Computed values

When As1 Cd1 P1 (C2) is calculated with PBEsol, the lowest optical phonon at the zone centre (negative if imaginary) is 55.27 cm⁻¹, the mean lattice thermal conductivity at 300 K is 3.568 W/(m K) and the mean lattice thermal conductivity at 300 K with a single isotope of each element is 3.603 W/(m K).

When Au1 I2 Li4 N1 (Immm) is calculated with PET-MAD-S 1.6 (machine-learned potential), the bulk modulus is 29 GPa.